Computed values

When the Ti-Re-Tc compound TiReTc in P$\bar{3}$m1 is calculated with r²SCAN, the flat-surface solar absorptance is 37 %, the Q$_{LSP}$ (−ε′/ε″) at 633 nm is 0.00, the optical reflectivity at a wavelength of 633 nm is 62 %, the luminous transmittance in daylight (10 nm film) is 12 %, the reflectance difference between polarizations at 633 nm is 4 points and the ⟨ε$_2$^inter⟩ (λ = 800–2500 nm) is 42.8.
When half-Heusler MgCuSb is calculated with r²SCAN, the flat-surface solar absorptance is 57 %, the Q$_{LSP}$ (−ε′/ε″) at 250 nm is 0.84, the optical reflectivity at a wavelength of 250 nm is 60 % and the luminous transmittance in daylight (10 nm film) is 24 %.
When the molybdenum silicide Mo$_3$Si$_2$ in P4/mbm is calculated with r²SCAN, the flat-surface solar absorptance is 38 %, the Q$_{LSP}$ (−ε′/ε″) at 633 nm is 0.28, the optical reflectivity at a wavelength of 633 nm is 61 %, the reflectance difference between polarizations at 633 nm is 3 points and the intermediate principal plasma energy normalized to the largest is 1.
We ran r2SCAN+rVV10 on TaSiTe in P4/nmm and found that its flat-surface solar absorptance is 58 %, its Q$_{LSP}$ (−ε′/ε″) at 633 nm is 0.00, its optical reflectivity at a wavelength of 633 nm is 36 %, its luminous transmittance in daylight (10 nm film) is 41 %, its reflectance difference between polarizations at 633 nm is 1 points and its intermediate principal plasma energy normalized to the largest is 1.
When TaSeS in P3m1 is calculated with r²SCAN, the flat-surface solar absorptance is 53 %, the Q$_{LSP}$ (−ε′/ε″) at 633 nm is 0.36, the optical reflectivity at a wavelength of 633 nm is 51 % and the luminous transmittance in daylight (10 nm film) is 65 %.
We ran r²SCAN on the calcium yttrium zinc germanide CaY$_2$Zn$_4$Ge$_2$ in P$\bar{3}$m1 and found that its flat-surface solar absorptance is 49 %, its Q$_{LSP}$ (−ε′/ε″) at 633 nm is 0.00, its optical reflectivity at a wavelength of 633 nm is 47 % and its luminous transmittance in daylight (10 nm film) is 28 %.
We ran r²SCAN on the Sc-Pt-Au compound Sc$_2$PtAu in P4/mmm and found that its flat-surface solar absorptance is 37 %, its Q$_{LSP}$ (−ε′/ε″) at 633 nm is 0.95, its optical reflectivity at a wavelength of 633 nm is 59 %, its luminous transmittance in daylight (10 nm film) is 61 %, its reflectance difference between polarizations at 633 nm is 2 points and its intermediate principal plasma energy normalized to the largest is 1.
We ran r²SCAN on the calcium scandium magnesium boride CaScMg$_6$B$_4$ in P3m1 and found that its flat-surface solar absorptance is 22 %, its Q$_{LSP}$ (−ε′/ε″) at 800 nm is 0.90, its optical reflectivity at a wavelength of 800 nm is 83 %, its luminous transmittance in daylight (10 nm film) is 30 % and its reflectance difference between polarizations at 800 nm is 11 points.
We ran r²SCAN on NiSbSe in P213 and found that its flat-surface solar absorptance is 46 % and its luminous transmittance in daylight (200 nm film) is 0.0 %.
When Sc$_2$AsCl$_2$ in P$\bar{3}$m1 is calculated with r2SCAN+rVV10, the flat-surface solar absorptance is 65 %, the Q$_{LSP}$ (−ε′/ε″) at 633 nm is 0.00 and the optical reflectivity at a wavelength of 633 nm is 22 %.
We ran r2SCAN+rVV10 on Y3H2 in P63/mmc and found that its flat-surface solar absorptance is 49 %, its Q$_{LSP}$ (−ε′/ε″) at 633 nm is 0.00 and its optical reflectivity at a wavelength of 633 nm is 56 %.
We ran r2SCAN+rVV10 on the Zr-Sn compound ZrSn$_2$ in Fddd and found that its flat-surface solar absorptance is 43 %, its Q$_{LSP}$ (−ε′/ε″) at 633 nm is 0.00, its optical reflectivity at a wavelength of 633 nm is 52 %, its luminous transmittance in daylight (10 nm film) is 20 % and its reflectance difference between polarizations at 633 nm is 9 points.
When the Li-Ag-Ga compound Li$_2$AgGa$_3$ in I4$_1$/amd is calculated with r²SCAN, the flat-surface solar absorptance is 30 %, the Q$_{LSP}$ (−ε′/ε″) at 300 nm is 1.53, the optical reflectivity at a wavelength of 300 nm is 73 %, the luminous transmittance in daylight (10 nm film) is 16 % and the reflectance difference between polarizations at 300 nm is 6 points.
When the strontium copper arsenide SrCu$_2$As$_2$ in I4/mmm is calculated with r²SCAN, the flat-surface solar absorptance is 52 %, the Q$_{LSP}$ (−ε′/ε″) at 800 nm is 0.41, the optical reflectivity at a wavelength of 800 nm is 46 %, the luminous transmittance in daylight (10 nm film) is 48 % and the reflectance difference between polarizations at 800 nm is 47 points.
When Hf$_2$SnN MAX phase in P6$_3$/mmc is calculated with r2SCAN+rVV10, the flat-surface solar absorptance is 38 %, the Q$_{LSP}$ (−ε′/ε″) at 633 nm is 0.00 and the optical reflectivity at a wavelength of 633 nm is 50 %.
When HfZrSiCl$_2$ in P3m1 is calculated with r2SCAN+rVV10, the flat-surface solar absorptance is 54 %, the Q$_{LSP}$ (−ε′/ε″) at 633 nm is 0.00 and the optical reflectivity at a wavelength of 633 nm is 34 %.